| crystal | space group | functional | result |
|---|---|---|---|
| TlAgS | P-6m2 | PBEsol | shear modulus (VRH average) 13.21 GPa; Young's modulus (Voigt–Reuss–Hill average) 36.38 GPa; elastic stiffness c11 94.16 GPa; elastic stiffness c12 75.06 GPa; elastic stiffness c13 30.20 GPa; elastic stiffness c33 46.18 GPa |
| LiZnSbO4 | I-4 | PBEsol+U | shear modulus (VRH average) 15.34 GPa; Young's modulus (Voigt–Reuss–Hill average) 41.42 GPa; elastic stiffness c11 44.84 GPa; elastic stiffness c12 39.80 GPa; elastic stiffness c13 54.61 GPa |
| SrBaAgBi | F-43m | r²SCAN | shear modulus (VRH average) 18.63 GPa; Young's modulus (Voigt–Reuss–Hill average) 46.76 GPa; elastic stiffness c11 63.55 GPa; elastic stiffness c12 15.89 GPa; elastic stiffness c44 15.80 GPa |
| Cs2MoOF5 | I4mm | PET-OMat-S+D3(BJ) (machine-learned potential) | shear modulus (VRH average) 4.63 GPa; Young's modulus (Voigt–Reuss–Hill average) 12.57 GPa; elastic stiffness c11 21.85 GPa; elastic stiffness c12 11.77 GPa; elastic stiffness c13 11.47 GPa; elastic stiffness c33 19.48 GPa |
| In2AlPTe3 | Cm | PBEsol | shear modulus (VRH average) 19.92 GPa; Young's modulus (Voigt–Reuss–Hill average) 50.83 GPa; ν (Hill average) 0.276; longitudinal wave velocity of the polycrystalline aggregate 3.490 km/s; speed of sound (shear waves, polycrystal) 1.942 km/s; Debye temperature Θ_D from the average sound velocity 207.0 K |
| Li2AlBS4 | I-4 | MACE-MPA-0+D3(BJ) (machine-learned potential) | shear modulus (VRH average) 27.88 GPa; Young's modulus (Voigt–Reuss–Hill average) 73.25 GPa; elastic stiffness c11 102.2 GPa; elastic stiffness c12 36.19 GPa; elastic stiffness c13 58.51 GPa; elastic stiffness c33 77.95 GPa |
| Ta4C2PS | P-6m2 | SevenNet-l3i5 (machine-learned potential) | shear modulus (VRH average) 51.97 GPa; Young's modulus (Voigt–Reuss–Hill average) 143.4 GPa; elastic stiffness c11 281.1 GPa; elastic stiffness c12 141.7 GPa; elastic stiffness c13 167.8 GPa; elastic stiffness c33 267.6 GPa |
| TiPd2O6 | P-31m | PBEsol | shear modulus (VRH average) 107.3 GPa; Young's modulus (Voigt–Reuss–Hill average) 277.6 GPa; elastic stiffness c11 397.5 GPa; elastic stiffness c12 173.4 GPa; elastic stiffness c13 176.3 GPa |
| KAgSnCl6 | P312 | LDA | shear modulus (VRH average) 4.95 GPa; Young's modulus (Voigt–Reuss–Hill average) 13.76 GPa; elastic stiffness c11 39.60 GPa; elastic stiffness c12 29.51 GPa; elastic stiffness c13 15.05 GPa |
| Mg3Hf4Zr2N3 | P-1 | PET-OMAD-S (machine-learned potential) | shear modulus (VRH average) 60.56 GPa; Young's modulus (Voigt–Reuss–Hill average) 151.5 GPa; highest Gamma-point phonon wavenumber of the calculated cell 529.7 cm^-1; ν (Hill average) 0.251; longitudinal wave velocity of the polycrystalline aggregate 4.700 km/s; speed of sound (shear waves, polycrystal) 2.710 km/s |
| Ti6AgAu | Pm-3 | PET-MAD-S 1.6 (machine-learned potential) | shear modulus (VRH average) 65.48 GPa; Young's modulus (Voigt–Reuss–Hill average) 167.2 GPa; highest Gamma-point phonon wavenumber of the calculated cell 281.4 cm^-1; ΔH_mix relative to Ti3Au (Pm-3n) and Ti3Ag (Pm-3n) 0.468 meV/atom; ν (Hill average) 0.277; longitudinal wave velocity of the polycrystalline aggregate 5.365 km/s |
| LiScAuTl | F-43m | PET-MAD-S 1.6 (machine-learned potential) | shear modulus (VRH average) 24.10 GPa; Young's modulus (Voigt–Reuss–Hill average) 64.93 GPa; elastic stiffness c11 79.00 GPa; elastic stiffness c12 66.88 GPa; elastic stiffness c44 54.63 GPa; ν (Hill average) 0.347 |
| Ti2SiN | R3m | SevenNet-l3i5 (machine-learned potential) | shear modulus (VRH average) 83.98 GPa; Young's modulus (Voigt–Reuss–Hill average) 218.2 GPa; elastic stiffness c11 284.6 GPa; elastic stiffness c12 125.0 GPa; elastic stiffness c13 128.8 GPa; elastic stiffness c33 295.5 GPa |
| CsKTe | R-3m | LDA | shear modulus (VRH average) 5.08 GPa; Young's modulus (Voigt–Reuss–Hill average) 13.58 GPa; elastic stiffness c11 19.64 GPa; elastic stiffness c12 9.77 GPa; elastic stiffness c13 11.08 GPa |
| Y2TiAl9 | P-3m1 | PET-OMAD-S (machine-learned potential) | shear modulus (VRH average) 55.41 GPa; Young's modulus (Voigt–Reuss–Hill average) 135.3 GPa; highest Gamma-point phonon wavenumber of the calculated cell 328.1 cm^-1; ΔH_mix relative to YAl3 (Pm-3m) and TiAl3 (Pm-3m) 23.31 meV/atom; ν (Hill average) 0.221; longitudinal wave velocity of the polycrystalline aggregate 6.497 km/s |
| Na2Al2SSe3 | C2 | PBEsol | shear modulus (VRH average) 8.31 GPa; Young's modulus (Voigt–Reuss–Hill average) 22.87 GPa; ν (Hill average) 0.376; longitudinal wave velocity of the polycrystalline aggregate 3.682 km/s; speed of sound (shear waves, polycrystal) 1.642 km/s |